Calculated properties

[r²SCAN] orthorhombic RuMo2Nb3 (Cmmm, no. 65): mean atomic volume = 16 Å³/atom
[r²SCAN] hexagonal IrMgGe (P-62m, no. 189): mean atomic volume = 16 Å³/atom
[r2SCAN+U] rhombohedral Fe3V2SbP6O24 (R3, no. 146): mean atomic volume = 12 Å³/atom
[r²SCAN] tetragonal Zn2RhNi (P4/mmm, no. 123): mean atomic volume = 13 Å³/atom
[r²SCAN] cubic Ru2Sc (Fd-3m, no. 227): mean atomic volume = 16 Å³/atom
[r2SCAN+rVV10] hexagonal TaSnTe2 (P-6m2, no. 187): mean atomic volume = 28 Å³/atom
[r2SCAN+U] tetragonal Fe2Sr3O4Cl2 (I4/mmm, no. 139): mean atomic volume = 17 Å³/atom
[r²SCAN] orthorhombic Zn5Ni6Ta (Cmmm, no. 65): mean atomic volume = 12 Å³/atom